With transition-state theory on r²SCAN+rVV10, we obtain for the reaction Hf(NMe2)4 → C8H23HfN4* + H* (by C-H scission; Hf(NMe2)4 = tetrakis(dimethylamido)hafnium) at a full inhibitor layer of acetic acid (bound by AcOH → C2H3O2* + ½ H2; 7.2 per nm²), less one molecule per cell, on clean Pt(111) (1.67 nm² cell, gas at 10 Pa) (remark: not checked against measurements; a product has no bond to the surface, and might desorb; from a constrained structure, not a true saddle; with estimated vibrations) a log10 of the reverse rate constant in s⁻¹ (250 °C) of 10.7.
Calculations on the initial uptake of SnCl4 with no inhibitor on H-terminated Si(100)-(2×1) (one H per dimer atom) vs. a-SiO2 (4.1 OH/nm²) (precursor at 10 Pa) with transition-state theory on rev-vdW-DF2//r²SCAN+rVV10 (no better than guessing on published processes) (remark: this method missed its lab check on sticking probabilities; first steps on ideal surfaces, not a film's selectivity; one patch of a glass that a learned potential made; the slab has a lower form; this approach missed its lab check on selectivity; uptake on H-terminated Si is rough; uptake on SiO2 may be too low) yield a log10 of the uptake rate on H-terminated Si over that on SiO2 (400 °C) of -3.7 and a log10 of the uptake rate on H-terminated Si over that on SiO2 (550 °C) of -2.8.
Calculations on the reaction Mo(cht)(CO)3 → Mo(cht)(CO)2* + CO* (Mo(cht)(CO)3 = tricarbonyl(cycloheptatriene)molybdenum) at a full inhibitor layer of ethanol (bound by EtOH → C2H5O* + ½ H2; 6.7 per nm²) on clean W(110) (1.48 nm² cell, gas at 10 Pa) with transition-state theory on rev-vdW-DF2//r²SCAN+rVV10 (remark: not checked against measurements; a higher saddle may lie on the way; from a constrained structure, not a true saddle; other bonds change too; the inhibitors move aside, over an unknown barrier; the top is only an upper limit; the top may be a constrained point on the way into the layer; with estimated vibrations) yield a log10 of the rate constant of the reaction from the adsorbed state in s⁻¹ (250 °C) of -20.8.
With transition-state theory on rev-vdW-DF2//r²SCAN+rVV10, we obtain for MoO2Cl2 adsorbed on a full inhibitor layer of (dimethylamino)trimethylsilane (bound by SiMe3(NMe2) → SiC5H14N* + H*; 2.7 per nm²) on bare Si-Co-Si-terminated CoSi2(111) surface (1.10 nm² cell, gas at 10 Pa) (remark: not checked against measurements; it binds more strongly between the inhibitors; rates may be too high at low temperature; with estimated vibrations) a log10 of the equilibrium fractional coverage by the intact molecule, ignoring reactions (400 °C) of -9.8.
Calculations on the reaction [C5H4N]* + Mo(cht)(CO)3 → [C5H4N]Mo(cht)(CO)2* + CO (Mo(cht)(CO)3 = tricarbonyl(cycloheptatriene)molybdenum) at a full inhibitor layer of pyridine (bound by pyridine → C5H4N* + ½ H2; 4.5 per nm²), less one molecule per cell, on clean (100) surface of TiN (1.78 nm² cell) with optB88-vdW//r²SCAN+rVV10 (remark: not checked against measurements; a spectator ligand has slipped on or left its metal; its electronic state is in doubt) yield an activation barrier (from the adsorbed state) of 2.81 eV.
Calculations on the reaction HfCl4 → HfCl3* + Cl* at a full inhibitor layer of 3-hexyne (bound by hexyne + H* → C6H11*; 2.8 per nm²) on (0001) surface of wurtzite CoO bearing 5.7 bridging OH groups per square nanometre, representing cobalt native oxide (1.40 nm² cell, gas at 10 Pa) with transition-state theory on HSE06-D3(BJ)//r²SCAN+rVV10 (remark: not checked against measurements; from a constrained structure, not a true saddle; in the adsorbed product the ligand only bridges to the surface; the product can fall back, so it assumes a further step that takes 1 s; the top may be a constrained point on the way into the layer; the top of the way in, as none of the reaction's own was located; with estimated vibrations) yield a log10 of the net rate per site in s⁻¹, ignoring competing reactions (150 °C) of -5.9, a log10 of the net rate per site in s⁻¹, ignoring competing reactions (250 °C) of -7.2 and a log10 of the net rate per site in s⁻¹, ignoring competing reactions (350 °C) of -8.1.
Calculations on the reaction Ru(EtCp)2 → Ru(EtCp)* + EtCp* (Ru(EtCp)2 = bis(ethylcyclopentadienyl)ruthenium) on hydroxylated w-ZnO(0001) with 5.6 bridging OH nm⁻² (1.08 nm² cell) with optB88-vdW//r²SCAN+rVV10 (remark: r2SCAN+rVV10 missed its lab check on barriers; crowded by its periodic images; the polar slab has an unscreened field; the saddle covers only part of the step) yield an activation barrier (from the adsorbed state) of 1.54 eV and a transition-state energy (relative to the separated reactants) of 0.34 eV.
Calculations on the reaction N-H* + Ru(EtCp)2 → N-Ru(EtCp)* + EtCpH (Ru(EtCp)2 = bis(ethylcyclopentadienyl)ruthenium) at a full inhibitor layer of 1,2-ethanedithiol (bound by ethanedithiol + NH2* → C2H5S2* + NH3; 3.4 per nm²) on a-Si3N4 with an areal density of 4.3 per nm² for NH2 and 4.3 per nm² for NH (1.16 nm² cell) with optB88-vdW//r²SCAN+rVV10 (remark: not checked against measurements; an unconfirmed saddle; crowded by its periodic images; its edge-sharing tetrahedra may be unusually reactive; one patch of a glass that a learned potential made; the reference layer relaxed to a lower form; the slab has a lower form) yield an activation barrier (from the adsorbed state) of 3.18 eV.
With rev-vdW-DF2//r²SCAN+rVV10, we obtain for the reaction Ge-H* + MoF6 → Ge-MoF5* + HF on Ge(100)-(2×1) with two H per dimer, one on each dimer atom (1.28 nm² cell) (remark: r2SCAN+rVV10 missed its lab check on barriers; an electron probably moves on adsorption; the path was followed in a higher electronic state) an activation barrier (from the adsorbed state) of 1.46 eV.
Calculations on the initial uptake of bis(ethylcyclopentadienyl)ruthenium with no inhibitor on Co(0001), with a full layer of H in fcc hollows versus methylated amorphous SiO2 (a model of SiOCH), with 2.8 Si-CH3 and 1.4 OH per nm² (precursor at 10 Pa) with transition-state theory on optB88-vdW//r²SCAN+rVV10 (no better than guessing on published processes) (remark: r2SCAN+rVV10 missed its lab check on sticking probabilities; first steps on ideal surfaces, not a film's selectivity; one patch of a glass that a learned potential made; the limits are for a further step that takes 1 s or no time; the slab may have a lower form; this approach missed its lab check on selectivity; uptake on H-covered Co may be too high; uptake on SiOCH may be too high) yield a lower limit of log10 of the uptake rate on H-covered Co over that on SiOCH (150 °C) of -1.3 and a upper limit of log10 of the uptake rate on H-covered Co over that on SiOCH (150 °C) of 18.1.
Calculations on WOCl4 adsorbed on a full inhibitor layer of aniline (bound by aniline + OH* → C6H6N* + H2O; 4.5 per nm²), less one molecule per cell, on a-Al2O3 (7.2 OH/nm²) (1.11 nm² cell, gas at 10 Pa) with transition-state theory on optB88-vdW//r²SCAN+rVV10 (remark: not checked against measurements; one patch of a glass that a learned potential made; the slab has a lower form; with estimated vibrations) yield a log10 of the equilibrium fractional coverage by the intact molecule, ignoring reactions (400 °C) of -7.2.
With transition-state theory on r²SCAN+rVV10, we obtain for the reaction O-[C3H9Si]* + Ta(NtBu)(NMe2)3 → O-Ta(NtBu)(NMe2)2* + [C3H9Si]NMe2 (Ta(NtBu)(NMe2)3 = (tert-butylimido)tris(dimethylamido)tantalum) at a full inhibitor layer of (dimethylamino)trimethylsilane (bound by SiMe3(NMe2) + H* → SiC3H9* + C2H7N; 2.8 per nm²), less one molecule per cell, on amorphous SiO2 with 4.1 OH per nm² (1.45 nm² cell, gas at 10 Pa) (remark: not checked against measurements; from a constrained structure, not a true saddle; one patch of a glass that a learned potential made; the slab has a lower form; the true top may be higher; with estimated vibrations) a log10 of the prefactor of the reaction from the adsorbed state in s⁻¹ (250 °C) of 12.2.